Formula, Symmetry, Case, Method, Remark, Result
tetragonal La9 Sc1 Sn2, No. 123, -, mBEEF, -, DOS within ~0.4 eV of EF 1.308 states/eV per atom
VCo4Al5, P4/mmm, "(101) surface, 8.3 Å film", DFT-PBEsol, -, WF 4.18 eV
SnSi, P63/mmc, -, MACE-MPA-0 (machine-learned potential), -, E_f 0.13 eV atom⁻¹
monoclinic Fe7 Ni2 Pt3, No. 10, "Co(Fe) (site 4 of 5), 1-in-14 replacement", DFT-r2SCAN, doubtful: it includes the strain energy of another functional's geometry, substitution energy E_sub 0.01 eV